cubic Hf3N4 [I-43d], +3% biaxial strain in the (110) plane / hybrid DFT (HSE06) / calculated lowest direct band-gap energy E_dir 1.892 eV / average in-plane stress (tensile positive) 9.484 GPa; vs measured: unstrained Hf3N4 (cubic (c-Hf3N4), I-43d): band gap 1.8 eV
NaNiTl2F6 [I4/mmm] / SOGGA / highest spin moment of any atom 0.765 Bohr magnetons
tetragonal Sn2AlPt9 [No. 123] / N12 / V/N 16 Å³/atom
rhombohedral BTl3Al3Sb7 [No. 160] / DFT (PBEsol) / V/N 31 Å³/atom
spinel Ga2ZnO4 / RS-DDH / calculated lowest direct band-gap energy E_dir 5.146 eV
CaPd6Bi [Amm2] / SevenNet-l3i5 (machine-learned potential) / S-wave velocity of the polycrystalline material 1.905 km/s / Debye temperature derived from elastic moduli 245.2 K
tetragonal CuLaMg2Ba [No. 123] / DFT (r2SCAN) / calculated band gap 0.0 eV
LaCoZn [P-62m] / MS2 / DOS near EF (about ±0.2 eV) 0.680 states/eV per atom
tetragonal Pd8Pt4TaZr3 [No. 139] / EAM (force field) (remark: without LO-TO splitting) / highest optical phonon frequency at Γ 204 cm-1
rhombohedral OsCsF6 [No. 166], -0.5% uniaxial strain along [1-100] / DFT (PBEsol) / net spin moment 0.4 Bohr magnetons per atom
MnGa2Al6 [P-62m], +1% uniaxial strain along [0001] / r²SCAN+rVV10 / V/N 15 Å³/atom
tetragonal PdCo2Si2 [No. 127], +2.4% biaxial strain in the (100) plane / DFT (PBEsol) / DOS near EF (about ±0.2 eV) 0.575 states/eV per atom / elastic strain energy 14.88 meV/atom / average in-plane stress (tensile positive) 8.330 GPa
FeAg8 [I4/mmm] / EAM (force field) / V/N 17 Å³/atom
triclinic C8H9NOS [No. 2] / rVV10 (remark: doubtful) / harmonic average of the effective mass of holes over crystal directions 3.118 m_e
monoclinic SiO2 [No. 14], -3% biaxial strain in the (001) plane / DFT (PBEsol) / unit cell dimension a 13.55 angstrom / b 4.881 angstrom / lattice constant c 17.64 angstrom / mass density 2.142 g/cc / mean nearest-neighbour distance 1.613 angstrom / shortest Si nearest-neighbour distance 1.605 angstrom; vs measured: unstrained SiO2 (amorphous, fused quartz): density 2200 kg/m³, or 2.2 g/cm³ (298 K)
Cs3ClBr2 [P-3m1] / TPSS / electron effective mass 0.41 m_e
monoclinic Ga2AlTi6N3 [No. 12], on the lattice of Zr6AlGa2N3 / r²SCAN+SOC / calculated band gap 0.0 eV
rhombohedral W2HfSi2C5 [No. 160] / PET-OMAD-S (machine-learned potential) (remark: without LO-TO splitting) / highest optical phonon frequency at Γ 839 cm-1
cubic CoWSi [No. 216] / DFT (PBEsol) / formation energy from the elements -0.1 eV atom⁻¹
orthorhombic IrTiSi [No. 62], at 10 GPa / DFT (LDA) / DOS near EF (about ±0.4 eV) 0.632 states/eV per atom
A15 Cr3Rh [Pm-3n] / vdW-DF3-opt2 / DOS near EF (about ±0.2 eV) 1.625 states/eV per atom
wurtzstannite SnZnCu2S4 / hybrid DFT (HSE06) / distance from zinc to the furthest atom in its first coordination sphere 2.365 angstrom
monoclinic LiKCsSb [No. 11] / DFT (r2SCAN) / V/N 39 Å³/atom
CO2 [P42/mnm] / PBEsol+D3 / electron effective mass 0.73 m_e